DFT results

According to DFT (LDA), Co2PdNi in P-6m2 has a net magnetization of 1.08 Bohr magnetons per atom.
According to GAM, a neutral vacancy on the Pd sublattice (V<sub>Pd</sub>) in FePPdPt<sub>4</sub> in P4/mmm, no. 123 (28-atom host supercell, chemical potentials taken from the elemental phases) (remark: not the ground state; doubtful: it includes the strain energy of another functional's geometry) has a ΔE<sub>f</sub> of 2.19 eV.
At the DFT-HSE06 level, InCrO3 in R-3 shows a computed E<sub>g</sub> of 3.51 eV.
At the DFT-r2SCAN level, AuGa<sub>3</sub>Y<sub>3</sub>Zn<sub>2</sub> in P-62m, no. 189 shows a N(E) within ~0.4 eV of E<sub>F</sub> of 0.411 states/eV per atom.
At the GAM level, a Co<sub>5</sub>V<sub>4</sub>(110) slab in I4/mmm, no. 139 (slab thickness = 10.7 Å) (remark: doubtful: it includes the strain energy of another functional's geometry) shows a surface energy σ of 3.36 J m⁻².
At the PET-OMat-S (machine-learned potential) level, Cl<sub>6</sub>Cs<sub>2</sub>MnTl in Fm-3m, no. 225 shows a Hill-averaged shear modulus G<sub>H</sub> of 5.51 GPa, a VRH-averaged elastic modulus E of 15.01 GPa, an elastic tensor component C<sub>11</sub> of 23.63 GPa, an elastic tensor component C<sub>12</sub> of 15.61 GPa, an elastic tensor component C<sub>44</sub> of 6.81 GPa and a Poisson's ratio (Hill) of 0.363.
According to DFT-r2SCAN, a W atom occupying a Ga lattice site (W<sub>Ga</sub>) in gallium(III) antimonide-I (substitution level 1/16) (remark: doubtful: a missing or small moment may come from starting with too little spin, or none) has a ΔE<sub>sub</sub> of 4.01 eV.
According to DFT-r2SCAN, an Au atom occupying a Mg lattice site (Au<sub>Mg</sub>) in ilmenite-type magnesium metagermanate (substitution level 1/8) has a net spin magnetization integrated over the cell of 1 Bohr magnetons and a maximum site-projected spin moment of 0.500 Bohr magnetons.